First-principles data

When Nb12Se3S (Fm-3) is calculated with SevenNet-l3i5 (machine-learned potential), the aggregate shear-wave velocity VS is 2.595 km s⁻¹ and the elastic Debye temperature θD is 339.2 K.
When Zn3Hg2Se2Te3 (#44) is calculated with Stillinger-Weber (force field), the aggregate shear-wave velocity VS is 1.784 km s⁻¹ and the elastic Debye temperature θD is 196.5 K.
When Ca9Te2SeC9 (P-62m) is calculated with MACE-MPA-0 (machine-learned potential), the aggregate shear-wave velocity VS is 3.102 km s⁻¹ and the elastic Debye temperature θD is 380.5 K.
When La2FeGaC (#123) is calculated with DFT-PBEsol, the aggregate shear-wave velocity VS is 2.501 km s⁻¹ and the elastic Debye temperature θD is 304.5 K.